formula; space group; system; method; remark; result
tetragonal intermetallic Pd₉CuBi₂; P4/mmm, no. 123; substitutional cobalt impurity at the palladium site (site 4 of 4), 1 in 18; TM; -; "density of states within about 0.4 eV of the Fermi level 0.584 states/eV per atom; spin polarisation near the Fermi level -14.18 %; net spin moment of the cell 2.78 μB; largest spin moment on one atom 2.024 μB"
monoclinic rhodium niobium oxide RhNbO₄(001) surface; P2/c, no. 13; 5.1 Å film; HSE06 hybrid DFT; -; "mean distance to the nearest neighbour 1.864 Å; distance between the film's outermost nuclei 4.167 Å; shortest distance between two atoms 1.807 Å"
InGeO3; P-31m; (10-10) surface, 9.2 Å film; HSE06 hybrid DFT; -; "mean distance to the nearest neighbour 1.845 Å; distance between the film's outermost nuclei 7.592 Å; shortest distance between two atoms 1.774 Å"
monoclinic sodium copper manganese selenide NaCuMnSe₂; Cm, no. 8; -; PBE0; -; "computed widest gap near the Fermi level 2.501 eV; computed gap between filled and empty levels 2.501 eV; largest spin moment on one atom 4.324 μB"
monoclinic titanium molybdenum silicide Ti₂Mo₄Si₅; C2/c, no. 15; substitutional aluminum impurity at the silicon site (next to 6 Mo, 3 Si and 1 Ti), 1 in 20; DFT (PBEsol); doubtful: it relaxed to a cell whose proportions differ from the given one's by over 8%; substitution energy 0.59 eV
monoclinic HgCd₄S₃Te₂; Cm, no. 8; substitutional selenium impurity at the tellurium site (next to 2 Cd and 2 Hg), 1 in 6; r2SCAN+SOC; doubtful: it includes the strain energy of another functional's geometry; substitution energy -0.34 eV
tetragonal intermetallic Mg₃Sc₄Hf(110) surface; P4/mmm, no. 123; 11.4 Å film; HSE06 hybrid DFT; -; density of states within about 0.2 eV of the Fermi level 0.840 states/eV per atom
monoclinic molybdenum tungsten telluride MoW₃Te₈; Pm, no. 6; -; r2SCAN+D3(BJ); -; "density of states within about 0.4 eV of the Fermi level 0.238 states/eV per atom; energy of mixing from MoTe2 and WTe2 in the P21/m structure -0.083 meV/atom"
tetragonal PdRb₂Br₄Cl₂; I4/mmm, no. 139; neutral palladium-on-bromine antisite, 36-atom cell; DFT-LDA; -; computed gap between filled and empty levels 0.000 eV
BeZn3S2Se2; Cmm2; neutral Se vacancy, 32-atom cell; r2SCAN+D3(BJ)-ATM; -; "computed widest gap near the Fermi level 2.579 eV; computed gap between filled and empty levels 2.579 eV"
Mg4Zn3; P63/m; (0001) surface, 6.9 Å film; optB88-vdW; doubtful; work function 3.46 eV
Co2V2O7; C2/m; (010) surface, 12.7 Å film; r2SCAN meta-GGA; -; largest spin moment on one atom 2.602 μB
TiCoNi2Al2; Cmmm; (010) surface, 6.2 Å film; PBEsol+DMFT; -; "largest lasting moment of a d shell in the paramagnet 0.165 μB; largest instantaneous moment of a d shell 1.600 μB; mass enhancement of the quasiparticles 1.260"
monoclinic intermetallic Mn₂Fe₂PtNi₁₁; P2/m, no. 10; substitutional cobalt impurity at the iron site, 1 in 4; DFT (PBEsol); -; substitution energy 0.54 eV
trigonal aluminum tantalum carbide AlTaC₂; P3m1, no. 156; -; OFR2; -; density of states within about 0.4 eV of the Fermi level 0.147 states/eV per atom
monoclinic intermetallic Au₆Ag₂Zn₃(001) surface; C2/m, no. 12; 10.3 Å film; vdW-DF2; -; work function 4.97 eV
B19 PdTi(100) surface; -; 11.3 Å film; HSE06 hybrid DFT; doubtful: it includes the strain energy of another functional's geometry; surface energy 1.86 J/m2
tetragonal intermetallic Sc₃Rh₂Pt(110) surface; P4/mmm, no. 123; 9.1 Å film; r2SCAN meta-GGA; -; "mean distance to the nearest neighbour 2.716 Å; distance between the film's outermost nuclei 7.006 Å; shortest distance between two atoms 2.611 Å"
tetragonal lutetium copper silicide LuCu₂Si₂; I4/mmm, no. 139; -; r2SCAN+SOC; -; volume 15.0 Å³/atom
monoclinic HgPb₂S₂I₂(010) surface; C2/m, no. 12; 11.1 Å film; TM; doubtful: it includes the strain energy of another functional's geometry; surface energy 0.30 J/m2
HZn2BO4; P21; neutral B vacancy, 32-atom cell; r2SCAN meta-GGA; -; "mean outward shift of the defect site's first shell of neighbours -0.159 Å; largest shift of a host atom 0.683 Å"
tetragonal TcCs₂Br₄I₂(100) surface; I4/mmm, no. 139; 3.9 Å film; HSE06 hybrid DFT; -; computed band gap 0.00 eV
monoclinic magnesium iridium cadmium silicide Mg₃Ir₂CdSi₂; Cm, no. 8; -; optPBE-vdW; -; computed band gap 0.00 eV
monoclinic lanthanum titanium oxide LaTi₃O₇; P2₁/m, no. 11; substitutional sulfur impurity at the oxygen site (site 5 of 7), 1 in 28; HSE06 hybrid DFT; doubtful: the average over energy may be far from the value at the Fermi level itself, and can even change the other way; density of states within about 0.4 eV of the Fermi level 0.030 states/eV per atom